compound  space group  theory  average net Bader charge per Eu atom [e]  average net Bader charge per B atom [e]  average net Bader charge per O atom [e]
EuB4O7  Pmn2_1  r²SCAN  1.66  2.44  -1.63